amorphous phase of InGaZnO4 (270 K/ps quench), O atom (bonded to 2 Ga and 1 Zn at 1.84 to 2.02 Å), quenched structure 5, no defects | HSE06 on r2SCAN geometries (remark: such values missed their lab check; a learned potential made the glass) | C_Q(¹⁷O) 3.04 MHz